Ca2IrBe in P-3m1 by r²SCAN => net spin moment 0.00 μ_B/atom